Simulation summary

Formula; Space group; Functional; Remark; Result
800 °C-grown Ge with 10^19.25/cm³ Ga doping; -; r2SCAN; in holes, at the solubility limit; doping limit in cm⁻³ (log10) 20.88
intermetallic MgPdSn; Pnma; r2SCAN meta-GGA; -; ΔHf -0.52 eV per atom